Computed values

Calculations on Cr3MnAl2 (P4mm) (using the Cr3MnGa2 cell parameters) with DFT (r2SCAN) yield a lowest zone-centre optic mode frequency (negative when imaginary) of 168.5 cm⁻¹. With DFT (r2SCAN), we obtain for Ni2CuIn (P4/mmm) a c13 of 139.9 GPa, a c33 of 208.3 GPa, a c44 of 104.4 GPa, a Poisson's ratio (Hill) of 0.311, a longitudinal sound velocity vl (polycrystalline) of 5.185 km/s and a polycrystalline shear wave velocity of 2.713 km/s. Calculations on YLuO3 (Pnma) with DFT (r2SCAN) (remark: without LO-TO splitting) yield a highest-frequency Γ mode without LO–TO splitting of 657 cm⁻¹. With DFT (r2SCAN), we obtain for Li6PO5I (F-43m) (remark: without LO-TO splitting) a highest-frequency Γ mode without LO–TO splitting of 1018 cm⁻¹. With optB88-vdW+U, we obtain for spinel Ni2GeO4 (16 GPa) a largest on-site spin moment of 1.744 μB. In experiments on Ni2GeO4 (spinel, Fd-3m) at ambient pressure, the ordered moment is 2.2 μB (for Ni, neutron diffraction). With DFT-LDA, we obtain for MgRhCuGa (F-43m) a density of electronic states g(E) within roughly 0.2 eV on either side of the Fermi level of 0.426 states/eV per atom and an avg. Fermi velocity vF of 7.413 10⁵ m/s. Calculations on TiN (P-62m) with DFT (r2SCAN) (remark: without LO-TO splitting) yield a highest-frequency Γ mode without LO–TO splitting of 713 cm⁻¹. Calculations on Cr2Ni3Pt3 (Fmmm) with DFT (r2SCAN) yield an E_f of -0.2 eV atom⁻¹. With vdW-DF, we obtain for LaInTe2 (R3m) (uniaxial strain ∥ [11-20]: +2%) an average volume per atom of 42 Å³ per atom. Calculations on Sn2Pb3Si3 (Cmm2) with DFT (PBEsol) yield an average volume per atom of 31 Å³ per atom. With optB88-vdW, we obtain for ZrTiSe4 (P2/m) (-3% uniaxial strain along [010]) a density of electronic states g(E) within roughly 0.2 eV on either side of the Fermi level of 0.211 states/eV per atom, a strain-induced change in total energy of 7.056 meV per atom and an axial stress under uniaxial loading (tensile positive) of -3.141 GPa. Calculations on Ag2GaBO4 (I-4) (biaxial ε∥ = -0.75%, (001) plane) with DFT (PBEsol) (remark: without LO-TO splitting) yield a highest-frequency Γ mode without LO–TO splitting of 859 cm⁻¹. Calculations on Ta3Ge2Si4 (C222) with SevenNet-l3i5 (machine-learned potential) (remark: without LO-TO splitting) yield a highest-frequency Γ mode without LO–TO splitting of 378 cm⁻¹. Calculations on Ag2GaAlO4 (I-4) with DFT (PBEsol) (remark: doubtful: the cell is unstable against strain in DFT) yield a c11 of 138.2 GPa, a c12 of 137.4 GPa, a c13 of 107.5 GPa, a c33 of 126.7 GPa and a c44 of -7.76 GPa. With mBEEF, we obtain for TiTa2Nb5 (I4/mmm) an E_f of 0.0 eV atom⁻¹. Calculations on NbVSi (P4/nmm) with PBEsol+DMFT yield a maximum long-time d-shell magnetic moment in the paramagnetic phase of 0.114 μB, a max. d-shell μ_inst of 1.808 μB and a quasiparticle mass renormalisation of 1.176.